Q: What does r²SCAN give for the Cl–O complex (Cl<sub>O</sub>–O<sub>i</sub>) in m-ZrO<sub>2</sub> (charge +1, at a 3-fold site of O, C1 symmetry, local vibrational mode: the only one, mainly a stretch of O-O) (remark: its lab check passed, but had no case like this)?
A: The harmonic wavenumber is 894 cm-1, the harmonic wavenumber (¹⁸O in place of ¹⁶O at the defect's O) is 869 cm-1 and the harmonic wavenumber (¹⁸O in place of ¹⁶O at an O 1.48 Å from the defect's O) is 869 cm-1.

Q: What does ωB97M-V/SMD//B3LYP-D4 give for Zn-O bond cleavage in Zn(OH)(H<sub>2</sub>O)<sub>2</sub>-OSn(OH)<sub>3</sub> (a cluster model for In, Ga, Zn or Sn oxides such as IGZO or ITO) by OH⁻ in aqueous solution (3 further explicit waters, etchant at 1 mol/L, hydrolysis) (remark: this method missed its lab check; includes the metal's uptake of water; the metal may hold too few waters; forms with a further bridge, which can be much lower, were left out)?
A: The Gibbs energy of the transition state relative to the separated reactants (Zn-O forms and Zn-O breaks, 25 °C) is -91.3 kJ/mol and the Gibbs energy of the product complex relative to the separated reactants (25 °C) is -109.1 kJ/mol.

Q: What does RPBE//r2SCAN+rVV10 give for the ligand transfer F* + Ga(NMe2)3 → NMe2* + GaF(NMe2)2, which hands NMe2 to a top Zr atom (originally bonded to 6 F) on beta-ZrF<sub>4</sub> (-111) (1.80 nm² cell) (remark: not checked against measurements)?
A: The adsorption energy before reaction (negative if bound) is 0.15 eV, the reaction energy (from the separated reactants to the separated products) is 0.22 eV, the reaction energy (from the separated reactants to the adsorbed products, before desorption) is 0.74 eV and the desorption energy of the gaseous product is -0.52 eV.

Q: What does optB88-vdW//rev-vdW-DF2 give for Si<sub>2</sub>H<sub>6</sub> adsorbed on the Si-terminated (110) face of Mo<sub>3</sub>Si after preadsorption of 3.7 PF<sub>3</sub> species per nm² (1.35 nm² cell) (remark: the same calculation in rev-vdW-DF2 missed its lab check on clean surfaces; the layer rearranges into a higher form than its reference, and a lower one may exist; an adsorbate has partly split)?
A: The change in adsorption energy from the clean surface (positive if weaker) is 0.66 eV.